Calculated properties

- Hf₄NiAl₂ [Cmmm]: r²SCAN mean atomic volume 18.0 A^3/atom
- MnCoGe₂ [P2₁]: r²SCAN maximum local magnetic moment 2.75 Bohr magnetons, magnetic polarization J 0.00 T, absolute spin polarisation at the Fermi level 0.0 %, E(lowest non-FM order) − E(FM) -17 meV per magnetic atom